Simulation summary

Compound & Space group & Functional & Sn$_{2}$SbCl–Sn$_{2}$SbBr mixing energy (R-3m endmembers as reference) [meV atom⁻¹] \\
\hline
Sn4Sb2BrCl & P2/m & MACE-MPA-0 (machine-learned potential) & 1.342 \\